DFT results

[AM05] lithium niobite (No. 194), -3% strain along [11-20], no Poisson relaxation: calculated E_g^dir = 1.510 eV
[B1WC] I₃PZn₃ (No. 6): calculated E_g^dir = 2.935 eV
[MVS] AsScSeZn (No. 160): calculated E_g^dir = 2.407 eV
[HSE06+D3(BJ)] Bi₃Br₄S₄Sb (No. 1), biaxially strained by +2.4% in the (100) plane: calculated E_g^dir = 2.411 eV, total energy per atom referenced to zero strain = 5.236 meV atom⁻¹, mean in-plane stress σ_∥ (positive = tensile) = 1.263 GPa